DFT results

With HLE17, we obtain for trigonal Mg2PbS3 (11-20) (space group P-3m1) (7.6-Å-thick slab) an IP of 6.19 eV.

With SG4, we obtain for rhombohedral InAl4N2P3 (11-20) (space group R3m) (5.5-Å-thick slab) an IP of 5.12 eV.

Calculations on a (11-20) film of Ga3AlPSb3 (about 8 Å thick (on the ordered crystal's own axes), with Bi for the outermost Sb) with DFT (PBEsol) yield an IP of 4.54 eV.

Calculations on rhombohedral LaOH (11-20) (space group R-3m) (6.0-Å-thick slab) with DFT (r2SCAN) yield an IP of 3.94 eV.

With rev-vdW-DF2, we obtain for orthorhombic Bi2Se2Te (100) (space group Immm) (10.6-Å-thick slab) an IP of 5.21 eV.

With hybrid DFT (HSE06), we obtain for monoclinic NaCdSbS3 (001) (space group C2/c) (16.5-Å-thick slab) an IP of 5.39 eV.

With r²SCAN+D3(BJ), we obtain for orthorhombic Hg2ZnO3 (100) (space group Cmc21) (5.3-Å-thick slab) an IP of 5.48 eV.

Calculations on a sheet of monoclinic Hf3PtS8 (space group P2/m) (layer count 2) with optB88-vdW yield an IP of 6.61 eV.

Calculations on monoclinic ScMoO4F (001) (space group C2/m) (14.8-Å-thick slab) with HISS yield an IP of 10.92 eV.

Calculations on monoclinic La4N2O3 (010) (space group C2/m) (3.7-Å-thick slab) with DFT (r2SCAN) yield an IP of 2.88 eV.

With hybrid DFT (HSE06), we obtain for tetragonal LiCaAs (001) (space group P4/nmm) (13.7-Å-thick slab) an IP of 2.88 eV.

Calculations on orthorhombic Ba3GeO (100) (space group Pnma) (15.1-Å-thick slab) with DFT (r2SCAN) yield an IP of 1.71 eV.

With HSE12s, we obtain for a sheet of trigonal Nb3SBr7 (space group P3m1) (layer count 2) (remark: doubtful) an IP of 6.61 eV.

With hybrid DFT (HSE06), we obtain for orthorhombic NaSr3Sb2H (100) (space group Immm) (9.4-Å-thick slab) an IP of 2.66 eV.

With r²SCAN+rVV10+SOC, we obtain for tetragonal Sn2GeSi (110) (space group I-42d) (H-terminated 8.6 Å slab) an IP of 4.62 eV.

With DFT-LDA, we obtain for a sheet of Sc2BiSbTe6 (space group Cm) (2 layers) (remark: doubtful) an IP of 5.40 eV.